1. Ba3FeO4 (R-3c, No. 167): r2SCAN+U E(VB) − E(VB−1) in the spin channel of the valence-band maximum 0.00 eV
2. Cs2K2OsO4 (C2/m, No. 12): r2SCAN E(VB) − E(VB−1) in the spin channel of the valence-band maximum 0.00 eV
3. Co2As2O7 (Cm, No. 8): r2SCAN+U E(VB) − E(VB−1) in the spin channel of the valence-band maximum 0.00 eV
4. Ra2LaWO6 (R-3m, No. 166): r2SCAN+U E(VB) − E(VB−1) in the spin channel of the valence-band maximum 2.44 eV
5. Ba3Mn2IrO9 (R-3m, No. 166): r2SCAN+U E(VB) − E(VB−1) in the spin channel of the valence-band maximum 0.00 eV
6. GdSiO3(OH) (P2_1/c, No. 14): r2SCAN E(VB) − E(VB−1) in the spin channel of the valence-band maximum 0.00 eV
7. Rb2CrSnCl6 (C2/m, No. 12): r2SCAN+U+rVV10 E(VB) − E(VB−1) in the spin channel of the valence-band maximum 1.25 eV
8. Zn2Mn2Nb2O9 (P-3c1, No. 165): r2SCAN+U E(VB) − E(VB−1) in the spin channel of the valence-band maximum 0.00 eV
9. Li2Rh2US6 (C2/m, No. 12): r2SCAN E(VB) − E(VB−1) in the spin channel of the valence-band maximum 0.01 eV
10. α-Li3Fe2(PO4)3: r2SCAN+U E(VB) − E(VB−1) in the spin channel of the valence-band maximum 0.00 eV
11. CsNaPuF6 (P-31c): r2SCAN E(VB) − E(VB−1) in the spin channel of the valence-band maximum 0.00 eV, energy distance to the opposite-spin VBM 2.66 eV
12. YbP5O14 (C2/c, No. 15): r2SCAN E(VB) − E(VB−1) in the spin channel of the valence-band maximum 0.00 eV, energy distance to the opposite-spin VBM 0.19 eV
13. Dy3NiAlS7 (P63): r2SCAN E(VB) − E(VB−1) in the spin channel of the valence-band maximum 0.00 eV
14. Ra2CuHgO4 (P4/mmm): r2SCAN E(VB) − E(VB−1) in the spin channel of the valence-band maximum 1.00 eV
15. FrPd2F5 (Imma): r2SCAN E(VB) − E(VB−1) in the spin channel of the valence-band maximum 0.50 eV
16. Tl2PaU2S6 (C2/m, No. 12): r2SCAN+rVV10 E(VB) − E(VB−1) in the spin channel of the valence-band maximum 0.02 eV
17. CuScTeO6 (P42nm): r2SCAN E(VB) − E(VB−1) in the spin channel of the valence-band maximum 0.29 eV
18. Sr2ScBi2 (Ibam, No. 72): r2SCAN+rVV10 E(VB) − E(VB−1) in the spin channel of the valence-band maximum 0.00 eV
19. Cs2TaBr5Cl (I4mm, No. 107): r2SCAN+rVV10 E(VB) − E(VB−1) in the spin channel of the valence-band maximum 2.13 eV
20. CsLi6IrO6 (R-3m, No. 166): r2SCAN E(VB) − E(VB−1) in the spin channel of the valence-band maximum 0.32 eV
21. Cr2P2O7 (C2/m, No. 12): r2SCAN+U E(VB) − E(VB−1) in the spin channel of the valence-band maximum 0.13 eV
22. Li5FeSi2O8 (C2, No. 5): r2SCAN+U E(VB) − E(VB−1) in the spin channel of the valence-band maximum 0.01 eV
23. Mg3NiCl8 (R-3m, No. 166): r2SCAN+U+rVV10 E(VB) − E(VB−1) in the spin channel of the valence-band maximum 0.15 eV
24. Tb5V2O12 (P-1, No. 2): r2SCAN+U E(VB) − E(VB−1) in the spin channel of the valence-band maximum 1.07 eV